First-principles data

Hf4RhIn (P4/mmm), +2.4% biaxial strain parallel to (001), zero out-of-plane strain
functional: DFT (PBEsol)
lowest optical phonon frequency at Γ (imaginary shown as negative): 50.19 cm-1

CdSiN2 (I-42d), +2.4% (001) biaxial strain
functional: r2SCAN+D4
lowest optical phonon frequency at Γ (imaginary shown as negative): 121.8 cm-1
ε_∞ (isotropic average): 5.426
zero-frequency electronic refractive index (directional average): 2.329
birefringence Δn (n_e − n_o): -0.067

Li2HgS2 (I4/mmm)
functional: BEEF-vdW
lowest optical phonon frequency at Γ (imaginary shown as negative): -81.36 cm-1

BaCu2Sn2 (C2/m)
functional: PET-MAD-S 1.6 (machine-learned potential)
lowest optical phonon frequency at Γ (imaginary shown as negative): 73.21 cm-1

RbK4AgSb2 (R-3m)
functional: DFT (PBEsol)
lowest optical phonon frequency at Γ (imaginary shown as negative): 37.25 cm-1

ordered Zn0.5Cd0.5Se0.25Te0.75 (C2), at the lattice parameters of Zn2Cd2STe3
functional: HSE06 hybrid DFT
lowest optical phonon frequency at Γ (imaginary shown as negative): 43.50 cm-1

Ag2In (Cmcm), +1.5% biaxial strain parallel to (001), zero out-of-plane strain
functional: r2SCAN meta-GGA
remark: doubtful: the k-mesh, or the interpolation on it, may be too coarse
lowest optical phonon frequency at Γ (imaginary shown as negative): 58.98 cm-1

Hg5Zn2Se7 (I-4m2)
functional: r2SCAN meta-GGA
lowest optical phonon frequency at Γ (imaginary shown as negative): 11.24 cm-1
directionally averaged lattice thermal conductivity κ_L at room temperature: 0.638 W/mK
lattice thermal conductivity perpendicular to the c axis at room temperature: 0.755 W/mK
κ_l,avg (300 K, no isotope scattering): 0.642 W/mK

Ag4Si (Cmmm)
functional: PET-MAD-S 1.6 (machine-learned potential)
lowest optical phonon frequency at Γ (imaginary shown as negative): 76.64 cm-1

ZrIrRhIn (I-4m2)
functional: MACE-MPA-0 (machine-learned potential)
lowest optical phonon frequency at Γ (imaginary shown as negative): 110.6 cm-1

BaNiBiO6 (P312)
functional: DFT (PBEsol)
lowest optical phonon frequency at Γ (imaginary shown as negative): 84.15 cm-1

ordered AlP0.6Sb0.4 (R3m), -1.5% (10-10) biaxial strain
functional: DFT (PBEsol)
lowest optical phonon frequency at Γ (imaginary shown as negative): 35.95 cm-1